Computed values

rubidium indium molybdate [#62] by r2SCAN -> ⟨V_Bader⟩(Rb) 26.3 Å3, ⟨V_Bader⟩(In) 11.5 Å3, ⟨V_Bader⟩(Mo) 11.0 Å3, ⟨V_Bader⟩(O) 17.2 Å3
Sc₂Co₂AgZn₅ [#127] by r2SCAN -> ⟨V_Bader⟩(Sc) 11.2 Å3, ⟨V_Bader⟩(Co) 15.3 Å3, ⟨V_Bader⟩(Ag) 19.9 Å3, ⟨V_Bader⟩(Zn) 15.8 Å3
ThNbC₂ [#62] by r2SCAN -> ⟨V_Bader⟩(Th) 19.3 Å3, ⟨V_Bader⟩(Nb) 12.6 Å3, ⟨V_Bader⟩(C) 14.2 Å3
Gd₂Pt₃InGa₄ [#36] by r2SCAN -> ⟨V_Bader⟩(Gd) 16.9 Å3, ⟨V_Bader⟩(Pt) 24.4 Å3, ⟨V_Bader⟩(In) 18.9 Å3, ⟨V_Bader⟩(Ga) 15.4 Å3
LaPtAuSn₂ [#11] by r2SCAN -> ⟨V_Bader⟩(La) 23.6 Å3, ⟨V_Bader⟩(Pt) 26.7 Å3, ⟨V_Bader⟩(Au) 25.0 Å3, ⟨V_Bader⟩(Sn) 20.9 Å3
CeAs2P3 [P21/m] by r2SCAN -> ⟨V_Bader⟩(Ce) 21.1 Å3, ⟨V_Bader⟩(As) 24.8 Å3, ⟨V_Bader⟩(P) 20.2 Å3
TlBeBr₃ [#12] by r2SCAN+rVV10 -> ⟨V_Bader⟩(Tl) 31.8 Å3, ⟨V_Bader⟩(Be) 2.1 Å3, ⟨V_Bader⟩(Br) 35.4 Å3
CaPt₃O₄ [#223] by r2SCAN -> ⟨V_Bader⟩(Ca) 11.0 Å3, ⟨V_Bader⟩(Pt) 16.0 Å3, ⟨V_Bader⟩(O) 9.7 Å3
Pd₃S₂ [#15] by r2SCAN -> ⟨V_Bader⟩(Pd) 16.6 Å3, ⟨V_Bader⟩(S) 16.8 Å3
Na₆MgO₄ [#186] by r2SCAN -> ⟨V_Bader⟩(Na) 9.0 Å3, ⟨V_Bader⟩(Mg) 4.9 Å3, ⟨V_Bader⟩(O) 21.2 Å3
Cs₂KTaPo₄ [#121] by r2SCAN+rVV10 -> ⟨V_Bader⟩(Cs) 40.8 Å3, ⟨V_Bader⟩(K) 25.2 Å3, ⟨V_Bader⟩(Ta) 21.0 Å3, ⟨V_Bader⟩(Po) 59.7 Å3
CsYMgSe₃ [#63] by r2SCAN+rVV10 -> ⟨V_Bader⟩(Cs) 38.6 Å3, ⟨V_Bader⟩(Y) 15.3 Å3, ⟨V_Bader⟩(Mg) 6.3 Å3, ⟨V_Bader⟩(Se) 41.8 Å3
Au₄InGe [#12] by r2SCAN -> ⟨V_Bader⟩(Au) 21.5 Å3, ⟨V_Bader⟩(In) 19.4 Å3, ⟨V_Bader⟩(Ge) 15.2 Å3
SrCaCuGe₃ [#69] by r2SCAN -> ⟨V_Bader⟩(Sr) 19.2 Å3, ⟨V_Bader⟩(Ca) 15.0 Å3, ⟨V_Bader⟩(Cu) 20.1 Å3, ⟨V_Bader⟩(Ge) 27.3 Å3
Sc₃IrSi₃ [#12] by r2SCAN -> ⟨V_Bader⟩(Sc) 11.5 Å3, ⟨V_Bader⟩(Ir) 24.2 Å3, ⟨V_Bader⟩(Si) 21.0 Å3
SrNiGa₄ [#63] by r2SCAN -> ⟨V_Bader⟩(Sr) 17.5 Å3, ⟨V_Bader⟩(Ni) 15.3 Å3, ⟨V_Bader⟩(Ga) 19.4 Å3
In₅P₃Te₃ [#25] by r2SCAN+rVV10 -> ⟨V_Bader⟩(In) 22.7 Å3, ⟨V_Bader⟩(P) 30.2 Å3, ⟨V_Bader⟩(Te) 41.3 Å3
C₃H₃AgN₂ [#61] by r2SCAN+rVV10 -> ⟨V_Bader⟩(Ag) 22.5 Å3, ⟨V_Bader⟩(C) 11.0 Å3, ⟨V_Bader⟩(N) 11.7 Å3, ⟨V_Bader⟩(H) 6.1 Å3
Ca₆Ag₅Al [#71] by r2SCAN -> ⟨V_Bader⟩(Ca) 15.1 Å3, ⟨V_Bader⟩(Ag) 34.9 Å3, ⟨V_Bader⟩(Al) 36.5 Å3
BaCu2GeSeS3 [P1] by r2SCAN -> ⟨V_Bader⟩(Ba) 27.4 Å3, ⟨V_Bader⟩(Cu) 16.7 Å3, ⟨V_Bader⟩(Ge) 13.3 Å3, ⟨V_Bader⟩(Se) 31.3 Å3, ⟨V_Bader⟩(S) 28.1 Å3
potassium indium diphosphate [#14] by r2SCAN -> ⟨V_Bader⟩(K) 20.5 Å3, ⟨V_Bader⟩(In) 11.2 Å3, ⟨V_Bader⟩(P) 2.8 Å3, ⟨V_Bader⟩(O) 16.5 Å3
ZnGa9Al2 [P4/mmm] by r2SCAN -> ⟨V_Bader⟩(Zn) 16.7 Å3, ⟨V_Bader⟩(Ga) 18.2 Å3, ⟨V_Bader⟩(Al) 14.8 Å3
Bi₂CrS₄ [#12] by r2SCAN -> ⟨V_Bader⟩(Bi) 23.0 Å3, ⟨V_Bader⟩(Cr) 11.6 Å3, ⟨V_Bader⟩(S) 26.7 Å3
Ba3Au2In3 [Cmcm] by r2SCAN -> ⟨V_Bader⟩(Ba) 30.6 Å3, ⟨V_Bader⟩(Au) 32.8 Å3, ⟨V_Bader⟩(In) 34.1 Å3